Crystal & Symmetry & Case & Method & Theoretical band gap [eV] & expt. \\
\hline
Zn$_{2}$InAl$_{2}$ & - & (100) slab, about 10 Å thick (on the ordered crystal's own axes), with Mg for the outermost In & HISS & 0.00 & - \\
Nb6CuPb & Pm-3 & - & hybrid DFT (HSE06) & 0.00 & - \\
Ti$_{3}$MoAl$_{2}$ & P$\bar{3}$m1, no. 164 & (10$\bar{1}$0) slab, 15.4 Å film & r2SCAN+rVV10+SOC & 0.00 & - \\
Zr$_{2}$TaGe$_{2}$ & P4/mbm, no. 127 & (100) slab, 6.9 Å film & hybrid DFT (HSE06) & 0.00 & - \\
MnRh$_{2}$Al$_{3}$ & P4/mmm, no. 123 & (110) slab, 8.3 Å film & hybrid DFT (HSE06) & 0.00 & - \\
In2Ge2O7 & Fd-3m & - & hybrid DFT (HSE06) & 3.17 & In2Ge2O7 (C2/m): band gap 4.43 eV \\
ilmenite-type zinc metatitanate & R$\bar{3}$, no. 148 & - & hybrid DFT (HSE06) & 4.83 & band gap 3.1 eV \\
MgZrRuRh & F$\bar{4}$3m, no. 216 & - & HSE03 & 0.00 & - \\
NbS$_{2}$F$_{2}$ & P$\bar{1}$, no. 2 & two-dimensional crystal, 1 layer & HSE06+D3 & 2.92 & - \\
Hf$_{2}$Nb$_{2}$Zn & I4/mmm, no. 139 & (101) slab, 9.8 Å film & MS-B86bl & 0.00 & - \\
Ti$_{5}$In$_{4}$ & - & (110) slab, about 7 Å thick, with Sn for the outermost In & hybrid DFT (HSE06) & 0.00 & - \\
Bi2O2S & Pnnm & - & vdW-DF3-opt1 & 0.88 & - \\
TaWN & P31m, no. 157 & (10$\bar{1}$0) slab, 4.5 Å film & hybrid DFT (HSE06) & 0.00 & - \\
HfRhCuZn & F-43m & (110) surface, 10.9 Å film & DFT (r2SCAN) & 0.00 & - \\
FrZnBi & P$\bar{6}$m2, no. 187 & (11$\bar{2}$0) slab, 7.0 Å film & DFT (r2SCAN) & 0.94 & - \\
Ti5In & P-62m & (10-10) surface, 13.1 Å film & r2SCAN+SOC & 0.00 & - \\
ordered Zr$_{0.6}$Ti$_{0.4}$O & C2/m, no. 12 & - & optB86b-vdW & 0.00 & - \\
Y$_{3}$Ge$_{4}$ & Cmcm, no. 63 & - & SG4 & 0.00 & - \\
Ba$_{5}$RhAu$_{2}$ & Pbam, no. 55 & (010) slab, 13.4 Å film & DFT-PBEsol & 0.00 & - \\
PdPt2NiS8 & C2/m & - & r2SCAN+rVV10 & 0.25 & - \\
AgIn$_{2}$SbTe$_{2}$ & Cmc2$_{1}$, no. 36 & - & HISS & 0.66 & - \\
Ba$_{3}$LaO$_{4}$ & C2/m, no. 12 & (010) slab, 7.5 Å film & BEEF-vdW & 0.00 & - \\
SrNi$_{4}$Ga$_{2}$ & I4/mcm, no. 140 & (101) slab, 5.2 Å film & DFT-PBEsol & 0.00 & - \\
MoFe$_{4}$ & I4/mmm, no. 139 & - & PBEsol+DMFT & 0.00 & - \\